Calculated properties

Compound, Symmetry, Theory, Remark, Isotropic Poisson ratio (VRH), Polycrystalline longitudinal sound velocity [km/s], "Speed of sound (shear waves, polycrystal) [km/s]", Debye temperature Θ_D from the average sound velocity [K]
Co4Ni3Pt3, Cmmm, GGA-PBEsol, doubtful: it relaxed to a cell whose proportions differ from the given one's by over 8%, 0.302, 5.318, 2.830, 411.8